hexagonal Co₆TiGe₆ (space group P6/mmm), -3% uniaxial strain along [11-20] by r2SCAN → calculated E_gap 0.0 eV
trigonal RhNiTlCl₆ (space group P3̄1m) by HSE06 → calculated E_gap 1.2 eV